AM05 gives Ga substituting for Ni in ilmenite NiTiO3 (R-3) (1 in 8) a theoretical largest E_g near the Fermi energy of 0.582 eV and a theoretical energy gap between occupied and unoccupied states of 0.000 eV.
HSE06@PBE predicts that ordered In0.25Ga0.75Te0.25Se0.75 (P3m1, trigonal) has a theoretical largest E_g near the Fermi energy of 0.828 eV and a theoretical energy gap between occupied and unoccupied states of 0.828 eV.
HSE gives a neutral N-site vacancy (site 1 of 6) in YSc2Al3N6 (Cm, monoclinic) (simulation box of 24 atoms) (remark: doubtful) a theoretical largest E_g near the Fermi energy of 1.128 eV, a total magnetic moment per cell of 0.250 μ_B and a highest spin moment of any atom of 0.034 μ_B.
r²SCAN predicts that substitutional S on the N site (site 2 of 2) in β-tin(IV) nitride (P63/m, hexagonal) (1/16 substitution) has a theoretical largest E_g near the Fermi energy of 0.264 eV and a theoretical energy gap between occupied and unoccupied states of 0.000 eV. In experiments on undoped Sn3N4 (γ, spinel, Fd-3m), the band gap is 1.6 eV (direct, approximate).